Crystal; Space group; System; Method; Remark; Defect formation energy [eV]
rhombohedral ordered In0.5Ga0.25Al0.25As; R3m, rhombohedral; neutral vacant arsenic site (next to 1 Ga and 3 In), 32-atom supercell, elemental reference states; LDA; doubtful; 2.25